DFT results

[rVV10] HfTaSe [P4/nmm]: density of states N(E) averaged over approximately E_F ± 0.4 eV = 0.618 states/eV per atom
[r²SCAN+SOC] HfTi₂N₃ [P1̄]: density of states N(E) averaged over approximately E_F ± 0.4 eV = 0.410 states/eV per atom
[PBEsol] Ti3Sb [I4/mmm], Pb substituting for Sb, 1 in 9: density of states N(E) averaged over approximately E_F ± 0.4 eV = 1.284 states/eV per atom, electron spin polarization in an energy window around E_F = 1.93 %, total spin moment per cell = 3.689 Bohr magnetons, highest spin moment of any atom = 0.317 Bohr magnetons
[LDA] Hf6TiN7 [R-3m]: density of states N(E) averaged over approximately E_F ± 0.4 eV = 0.323 states/eV per atom
[r²SCAN+D3(BJ)+SOC] LaGa₂Si₂ [P3̄m1]: density of states N(E) averaged over approximately E_F ± 0.4 eV = 0.333 states/eV per atom
[r²SCAN] HfZr3C2 [P-3m1]: density of states N(E) averaged over approximately E_F ± 0.4 eV = 0.707 states/eV per atom
[r²SCAN+rVV10] diiron silicide (Fe₂Si) [P3̄m1], point defect Sb(Si), 25% Sb substitution: density of states N(E) averaged over approximately E_F ± 0.4 eV = 0.630 states/eV per atom, electron spin polarization in an energy window around E_F = -42.08 %, total spin moment per cell = 16.9 Bohr magnetons, highest spin moment of any atom = 2.827 Bohr magnetons
[r²SCAN] Hf₂NbPd₁₅Si₃ [Cmmm]: density of states N(E) averaged over approximately E_F ± 0.4 eV = 0.430 states/eV per atom, mixing enthalpy with respect to P4/mmm NbPd₅Si and P4/mmm HfPd₅Si = 2.135 meV atom⁻¹